Calculated properties

[rVV10] D03-ordered triiron aluminide: density of states within about 0.4 eV of the Fermi level = 1.068 states/eV per atom, spin polarisation near the Fermi level = -23.24 %, largest spin moment on one atom = 2.361 μB; vs lab value: ordered moment 1.46 μB (D03, for Fe, Fe1 site)